DFT results

r2SCAN+U gives rhombohedral Cr2 Ga1 In1 O6 [R3] an average QTAIM atomic volume of In of 11.5 Å³, an average QTAIM atomic volume of Ga of 7.4 Å³, an average QTAIM atomic volume of Cr of 7.8 Å³ and an average QTAIM atomic volume of O of 11.6 Å³.

r2SCAN meta-GGA predicts that monoclinic La1 Na2 Np1 S4 [P2/m] has an average QTAIM atomic volume of Na of 9.7 Å³, an average QTAIM atomic volume of La of 21.0 Å³, an average QTAIM atomic volume of Np of 21.2 Å³ and an average QTAIM atomic volume of S of 34.3 Å³.

r2SCAN+rVV10 predicts that monoclinic Bi1 Sb1 Sr2 Zn1 [P21/m] has an average QTAIM atomic volume of Sr of 21.5 Å³, an average QTAIM atomic volume of Zn of 18.6 Å³, an average QTAIM atomic volume of Bi of 47.9 Å³ and an average QTAIM atomic volume of Sb of 53.1 Å³.

r2SCAN meta-GGA gives Y4Rh4Ga [C2/m] an average QTAIM atomic volume of Y of 15.9 Å³, an average QTAIM atomic volume of Rh of 26.1 Å³ and an average QTAIM atomic volume of Ga of 17.6 Å³.

r2SCAN+rVV10 predicts that C2H4N8O2Rb2 [P21/c] has an average QTAIM atomic volume of Rb of 25.7 Å³, an average QTAIM atomic volume of C of 6.7 Å³, an average QTAIM atomic volume of O of 20.3 Å³, an average QTAIM atomic volume of N of 13.7 Å³ and an average QTAIM atomic volume of H of 1.9 Å³.

r2SCAN meta-GGA predicts that CaSc4Pt5 [P4/mmm] has an average QTAIM atomic volume of Ca of 13.2 Å³, an average QTAIM atomic volume of Sc of 10.0 Å³ and an average QTAIM atomic volume of Pt of 26.2 Å³.

r2SCAN+rVV10 predicts that RuI2Br [Ama2] has an average QTAIM atomic volume of Ru of 15.4 Å³, an average QTAIM atomic volume of I of 38.2 Å³ and an average QTAIM atomic volume of Br of 32.2 Å³.

r2SCAN meta-GGA predicts that orthorhombic Bi2 P1 Pd8 [Immm] has an average QTAIM atomic volume of Pd of 16.8 Å³, an average QTAIM atomic volume of Bi of 19.5 Å³ and an average QTAIM atomic volume of P of 12.2 Å³.